Calculated properties

Compound, Symmetry, Functional, Result, expt.
SnIn4Te4, I-43m, r²SCAN+rVV10, G-modulus 12 GPa; Young's modulus E 31 GPa, -
CdSe, Pa-3, r2SCAN, electronic part of the relative permittivity at the r²SCAN level 8.47, "CdSe (P63mc): electronic permittivity = 5.8 (from reflectivity near 600 cm-1, infrared reflection)"
HfSrO3, Pnma, G0W0@r²SCAN, "calculated direct–fundamental quasiparticle gap difference (G₀W₀, electron–hole interaction neglected) 0.04 eV", -
VCu3O4, I-42m, r2SCAN, V/N 11.5 Å³/atom, -
Y2MgZrO6, P21/c, "r²SCANh, of the electrons alone, at long wavelengths", RI 1.983; birefringence δ 0.054, -
Al2HgSiO6, P21/c, r2SCAN, calculated electronic band gap 2.50 eV, -
V3GaC, Cmcm, r2SCAN, G-modulus 93 GPa; Young's modulus E 240 GPa, -
Hf15ScLi32N31, Cm, HSE06, calculated E_g (with SOC) 1.88 eV, -